Calculated properties

Q: What does DFT-r2SCAN give for monoclinic Ag2Mo2O7 (space group P21/c)?
A: The crystal density is 5.82 g/cc, the decomposition energy ΔEd (compound minus competing phases) is -2 meV/atom and the E_coh per atom is 4.95 eV atom⁻¹.